Computed values

Compound  Case  Theory  Remark  Result
isolated system of one neutral vanadium atom and one neutral rhodium atom  lowest electronic state found, relative to the separated-atom limit  scalar-relativistic CCSD(T)  not checked against measurements; less sure, as one determinant describes the pair poorly  V(r = 0.6 Å) 972.7 eV; V(r = 1.4 Å) 8.569 eV; V(r = 1.5 Å) 2.711 eV; V(r = 1.6 Å) -0.577 eV; V(r = 1.8 Å) -3.125 eV
isolated system of one neutral germanium atom and one neutral cadmium atom  lowest electronic state found, relative to the separated-atom limit  scalar-relativistic MP2  not checked against measurements  V(r = 1.3 Å) 43.21 eV; V(r = 1.4 Å) 27.65 eV; V(r = 1.5 Å) 17.75 eV; V(r = 1.6 Å) 11.41 eV; V(r = 1.8 Å) 4.325 eV; V(r = 2 Å) 1.246 eV
isolated system of one neutral palladium atom and one neutral tantalum atom  lowest electronic state found, relative to the separated-atom limit  scalar-relativistic PBE0  not checked against measurements  V(r = 0.9 Å) 383.4 eV; V(r = 1 Å) 230.1 eV
isolated system of one neutral yttrium atom and one neutral silver atom  lowest electronic state found, relative to the separated-atom limit  scalar-relativistic r2SCAN  not checked against measurements  V(r = 2.2 Å) -0.359 eV; V(r = 2.4 Å) -1.306 eV
isolated system of one neutral sulfur atom and one neutral osmium atom  lowest electronic state found, relative to the separated-atom limit  scalar-relativistic PBE0  not checked against measurements; lacks spin-orbit coupling, which matters here  V(r = 1 Å) 124.0 eV; V(r = 1.1 Å) 76.24 eV; V(r = 1.2 Å) 45.66 eV; V(r = 1.3 Å) 26.40 eV; V(r = 1.4 Å) 14.20 eV; V(r = 1.5 Å) 6.499 eV
isolated system of one neutral argon atom and one neutral cesium atom  lowest electronic state found, relative to the separated-atom limit  scalar-relativistic MP2  not checked against measurements  V(r = 1.5 Å) 36.93 eV; V(r = 1.6 Å) 27.30 eV; V(r = 1.8 Å) 14.97 eV; V(r = 2 Å) 8.129 eV; V(r = 2.2 Å) 4.327 eV; V(r = 2.4 Å) 2.254 eV
isolated system of one neutral nitrogen atom and one neutral oxygen atom  lowest electronic state found, relative to the separated-atom limit  scalar-relativistic MP2  not checked against measurements  V(r = 0.6 Å) 68.30 eV; V(r = 0.7 Å) 29.07 eV; V(r = 0.8 Å) 9.629 eV; V(r = 0.9 Å) -0.473 eV; V(r = 1 Å) -5.008 eV
an isolated pair of neutral Ta atoms  lowest electronic state found, relative to the separate atoms  scalar-relativistic LDA  not checked against measurements  V(r = 0.4 Å) 10100.3 eV; V(r = 0.45 Å) 7035.4 eV; V(r = 0.5 Å) 4946.4 eV; V(r = 0.6 Å) 2508.4 eV; V(r = 0.7 Å) 1337.1 eV; V(r = 0.8 Å) 748.1 eV